Calculated properties

[r²SCAN ΔSCF on r²SCAN+rVV10 geometries] Mo(110) surface with a 1/2 ML (2×1) oxygen overlayer in threefold sites, surface Mo atom (bonded to O and 10 Mo, and to F of the adsorbate; 1.1 Å below the adsorbate-free surface's top heavy atom) beside intact adsorbed CF2, coverage 0.89 per nm² (remark: its lab check passed, but had no case like this): Mo 3d5/2 binding energy (referenced to the Fermi level, calibrated to one measured line) = 228.14 eV, Mo 3d5/2 core-level shift with respect to the substrate line = 0.24 eV, initial-state part of BE(Mo 3d5/2) − BE(substrate Mo 3d5/2) = 0.38 eV, Mo 3d5/2 XPS shift due to final-state effects, measured from the substrate's own peak = -0.14 eV